First-principles data

With DFT (PBEsol), we obtain for a sheet of GeSb2Se2Te2 (R3m) (1 layer) (remark: doubtful) an E$_{vac}$ − E$_{VBM}$ of 5.74 eV.

With DFT (r2SCAN), we obtain for tetragonal ThGeTe (I4/mmm) (remark: doubtful) a density of states within about 0.4 eV of the Fermi energy of 0.209 states/eV per atom.

With DFT (PBE), we obtain for Fe substituting for Al (12-fold site) in IrCuAl2 (Cmme) (1 in 16) a density of states within about 0.4 eV of the Fermi energy of 0.198 states/eV per atom, a near-E$_F$ spin polarization of -39.24 %, a net spin magnetisation per cell of 3.835 μ_B and a maximum spin magnetic moment on a single atom of 2.811 μ_B.

With BLYP, we obtain for N substituting for O (next to 2 Al and 2 In) in InAlO3 (R32) (16.7% N) a net spin magnetisation per cell of 1 μ_B and a maximum spin magnetic moment on a single atom of 0.574 μ_B.

Calculations on a chlorine-on-selenium substitution (ClSe) (next to 3 W) in hexagonal NbWSe$_4$ (P-6m2) (substituted fraction x = 1/16) with GFN1-xTB (tight binding) yield a density of states within about 0.4 eV of the Fermi energy of 0.497 states/eV per atom.

Calculations on the (010) face of orthorhombic strontium magnesium fluoride (SrMgF$_4$) (Cmc2$_1$) (14.7 Å thick) with DFT (PBE) yield a nearest-neighbor distance averaged over all atoms of 2.071 Å, a film thickness measured between the outermost atomic centers of 13.22 Å and a shortest interatomic contact of 1.953 Å.

Experimentally, BN (F-43m) has a band gap of 6.5 eV (cubic). Calculations on c-boron nitride with DFT (r2SCAN) yield a computed largest energy gap near the Fermi level of 5.003 eV and a computed energy of the lowest unoccupied state relative to the highest occupied state of 5.003 eV.

Calculations on CoSb2Te4 (R-3m) with rev-vdW-DF2 yield a formation energy of -0.02 eV atom⁻¹.

With DFT (r2SCAN), we obtain for rhombohedral ordered AlAs$_{0.5}$Sb$_{0.5}$ (R3m) an average electron effective mass of 0.13 mₑ.

Calculations on monoclinic Zr$_4$CN$_3$ (C2/m) with DFT (r2SCAN) yield a lattice constant a of 12.34 Å, a lattice parameter b of 3.212 Å, a lattice parameter c of 5.559 Å and a conventional unit-cell parameter β of 116.7 °.

Calculations on trigonal SnSi$_5$C$_6$ (P3m1) with DFT (PBE) yield a computed largest energy gap near the Fermi level of 0.949 eV and a computed energy of the lowest unoccupied state relative to the highest occupied state of 0.949 eV.

With DFT (LDA), we obtain for a neutral oxygen vacancy (VO) in zinc aluminate spinel (Fd-3m) (28-atom supercell, referenced to the pure elements) an E$_{form}$ of 6.50 eV.

With DFT (PBE), we obtain for In4PN3 (P-43m) a formation energy of 0.16 eV atom⁻¹.

With DFT (LDA), we obtain for a (100)-oriented film of Zr$_3$Si$_2$ (thickness ~11 Å, As replacing the outermost Si atoms) a computed E$_{gap}$ of 0.00 eV.

With HSE06@PBE, we obtain for the (010) monoclinic MgCd$_2$C$_3$N$_6$ surface (C2/m) (15.5 Å thick) a computed min. direct gap of 3.505 eV.

With optB88-vdW, we obtain for Ga substituting for Ge in A15 Nb3Ge (Pm-3n) (25% Ga) a density of states within about 0.4 eV of the Fermi energy of 1.147 states/eV per atom.